Calculations on the recoil ejection of H from the surface of a-HfO$_{2}$, initially bare, after adding HF at 10.0 nm⁻² (hydrogen at a depth of 2.12 Å from the slab's highest atom, attached through 1 H–F bond, recoiling perpendicularly outward, 0 K, 1.19 nm² cell) with r²SCAN (remark: not checked against measurements; a learned potential made the glass) yield an E$_{removal}$ (neutral H to infinite separation, unrelaxed) of 6.01 eV.
With HSE06 on r2SCAN geometries, we obtain for the recoil ejection of AlF from the surface of initially bare α-Al2O3(0001), then modified (O replaced by 2 F: 7.3 per nm²) (kick along the outward normal to the group AlF as a whole, which has 1 Al-O and 2 Al-F bonds to the surface and whose Al lies 0.88 Å below the highest atom, 1.37 nm² cell at 0 K) (remark: not checked against measurements) a frozen-fragment dissociation energy for loss of neutral AlF of 12.15 eV.
With r²SCAN, we obtain for the recoil ejection of AlF from the surface of surface obtained by adding 3.1 F atoms per nm² to bare Al(100) (AlF with 3 Al-F bonds to the surface given a translational kick straight out along the normal, its Al starting 1.62 Å under the highest atom, in a 1.27 nm² cell at 0 K) (remark: this method missed its lab check on differences between elements' cohesive energies) a frozen-fragment dissociation energy for loss of neutral AlF of 5.97 eV.
With r²SCAN, we obtain for the recoil ejection of Mo from the surface of initially bare Mo(110), then modified (added F: 1.2 per nm²) (kick along the outward normal to the Mo atom, which has 10 Mo-Mo and 1 Mo-F bonds to the surface and lies 1.48 Å below the highest atom, 0.84 nm² cell at 0 K) (remark: this method missed its lab check on differences between elements' cohesive energies) an E$_{removal}$ (neutral Mo to infinite separation, unrelaxed) of 7.00 eV.
Calculations on the recoil ejection of Cl from the surface of Cl-modified NiAl(110) (8.7 Cl nm⁻² added to the bare surface) (kick along the outward normal to the Cl atom, which has 1 Cl-Ni and 2 Cl-Al bonds to the surface and is outermost, 0.92 nm² cell at 0 K) with r²SCAN (remark: not checked against measurements) yield an E$_{removal}$ (neutral Cl to infinite separation, unrelaxed) of 3.59 eV.
Calculations on the recoil ejection of In from the surface of bare bixbyite In2O3(111) (kick 25° from the outward normal at a random open azimuth to the In atom, which has 5 In-O bonds to the surface and lies 0.87 Å below the highest atom, 1.78 nm² cell at 0 K) with PBEsol on r2SCAN geometries (remark: not checked against measurements) yield an E$_{removal}$ (neutral In to infinite separation, unrelaxed) of 11.97 eV.